Calculated properties

YNi5Si2 (Immm)
functional: r²SCAN
unscreened plasma energy of free electrons: 3.36 eV
least unscreened plasma energy over polarisations: 2.93 eV
lowest plasmon: 17.92 eV
plasmonic quality −ε1/ε2 at 633 nm: 0.43
sunlight absorbed by an opaque piece: 38 %
daylight through a 10 nm film: 29 %

Y2MgIr4Sn3 (P-4m2)
functional: r²SCAN
unscreened plasma energy of free electrons: 3.78 eV
least unscreened plasma energy over polarisations: 3.25 eV
lowest plasmon: 15.65 eV
sunlight absorbed by an opaque piece: 45 %
daylight through a 10 nm film: 27 %
width of hyperbolic range: 0.00 eV

HfRuSi (P-62m)
functional: r²SCAN
unscreened plasma energy of free electrons: 4.14 eV
least unscreened plasma energy over polarisations: 2.10 eV
lowest plasmon: 20.86 eV
sunlight absorbed by an opaque piece: 46 %
daylight through a 10 nm film: 19 %
width of hyperbolic range: 0.68 eV

Pd₂Ti (I4/mmm)
functional: r²SCAN
unscreened plasma energy of free electrons: 4.44 eV
least unscreened plasma energy over polarisations: 3.26 eV
lowest plasmon: 9.94 eV
sunlight absorbed by an opaque piece: 47 %
daylight through a 10 nm film: 19 %
width of hyperbolic range: 0.00 eV

Au₄Ta (I4/mmm)
functional: r²SCAN
unscreened plasma energy of free electrons: 6.49 eV
least unscreened plasma energy over polarisations: 5.50 eV
lowest plasmon: 11.56 eV
plasmonic quality −ε1/ε2 at 633 nm: 0.82
sunlight absorbed by an opaque piece: 34 %
daylight through a 10 nm film: 34 %

Ga₆Pt₂Pd (P3̄m1)
functional: r²SCAN
unscreened plasma energy of free electrons: 7.84 eV
least unscreened plasma energy over polarisations: 7.58 eV
lowest plasmon: 14.77 eV
plasmonic quality −ε1/ε2 at 633 nm: 2.3
sunlight absorbed by an opaque piece: 22 %
daylight through a 10 nm film: 47 %

PtNiTiMg (F4̄3m)
functional: r²SCAN
unscreened plasma energy of free electrons: 1.83 eV
least unscreened plasma energy over polarisations: 1.77 eV
lowest plasmon: 14.02 eV
plasmonic quality −ε1/ε2 at 633 nm: 0.06
sunlight absorbed by an opaque piece: 42 %
daylight through a 10 nm film: 29 %

ReIr3 (P63/mmc)
functional: r²SCAN
unscreened plasma energy of free electrons: 5.83 eV
sunlight absorbed by an opaque piece: 34 %
daylight through a 10 nm film: 13 %
width of hyperbolic range: 0.00 eV
mean interband ε2 from 800 to 2500 nm: 56

Ni₄Ta₅As₄ (I4/m)
functional: r²SCAN
unscreened plasma energy of free electrons: 2.41 eV
least unscreened plasma energy over polarisations: 2.34 eV
lowest plasmon: 21.94 eV
sunlight absorbed by an opaque piece: 45 %
daylight through a 10 nm film: 22 %
width of hyperbolic range: 0.00 eV

Mn2MoAl (P4/mmm)
functional: r²SCAN
unscreened plasma energy of free electrons: 3.86 eV
least unscreened plasma energy over polarisations: 3.77 eV
lowest plasmon: 19.49 eV
sunlight absorbed by an opaque piece: 48 %
daylight through a 10 nm film: 23 %
width of hyperbolic range: 0.00 eV

YAu5 (Cm)
functional: r²SCAN
unscreened plasma energy of free electrons: 3.71 eV
least unscreened plasma energy over polarisations: 3.58 eV
plasmonic quality −ε1/ε2 at 633 nm: 0.07
sunlight absorbed by an opaque piece: 38 %
daylight through a 10 nm film: 24 %
width of hyperbolic range: 0.00 eV

CoFe₂Si (Immm)
functional: r²SCAN
unscreened plasma energy of free electrons: 5.61 eV
least unscreened plasma energy over polarisations: 5.35 eV
lowest plasmon: 20.42 eV
sunlight absorbed by an opaque piece: 41 %
daylight through a 10 nm film: 26 %
width of hyperbolic range: 0.00 eV